Simulation summary

full-Heusler HfNi2Sn, W substitutional on Hf, 1 in 8; r2SCAN meta-GGA; near-Fermi-level density of states (DOS, window half-width ≈ 0.4 eV): 0.445 states/eV per atom
monoclinic ZrV2SnSe8 [C2, #5], two-dimensional crystal, 1 layer; vdW-DF-cx; work function: 5.6 eV
Sr2TiTaO6 [Fm-3m], neutral N interstitial, 30-atom cell, from the pure elements; HSE06 hybrid DFT (remark: doubtful: it includes the strain energy of another functional's geometry); ΔEf: 8.4 eV
CaAu2Al [R-3m], (11-20) surface, 6.7 Å film; MACE-MPA-0 (machine-learned potential); E_surf: 0.8 J m-2
trigonal Hf6CN2 [P-31m, #162], neutral interstitial H atom, 27-atom cell, from the pure elements; r2SCAN meta-GGA; ΔEf: -1.1 eV
orthorhombic YCu3Ga2 [Cmmm, #65]; DFT (PBEsol); near-Fermi-level density of states (DOS, window half-width ≈ 0.4 eV): 0.370 states/eV per atom
ZnAlPS, slab cut parallel to the (11-20) plane, about 13 Å thick (on the ordered crystal's own axes); optB86b-vdW; ionisation energy: 6.0 eV
NiAs-type PtSn [P6_3/mmc, #194], Mn substitutional on Pt, 25% Mn; HSEsol; near-Fermi-level density of states (DOS, window half-width ≈ 0.4 eV): 0.339 states/eV per atom; spin polarization ratio near the Fermi energy: -0.33 %; net μ_spin per cell: 3.894 Bohr magnetons; maximum site-projected spin moment: 4.203 Bohr magnetons
orthorhombic CrIr5 (0 1 0) surface [Cmmm, #65], 5.7 Å film; DFT (PBEsol); total magnetic moment per atom: 0.1 μB per atom
monoclinic Sc2Ta3C4 (0 0 1) surface [C2/m, #12], 20.6 Å film; DFT (PBEsol); work function: 2.7 eV
ScGaAlN3 [P63mc], C substituting for N (next to 3 Al and 1 Sc), 1 in 18; r2SCAN+D3(BJ); energy of substitution: 4.1 eV
SrAl, slab cut parallel to the (11-20) plane, about 9 Å thick; DFT (PBEsol); near-Fermi-level density of states (DOS, window half-width ≈ 0.2 eV): 1.081 states/eV per atom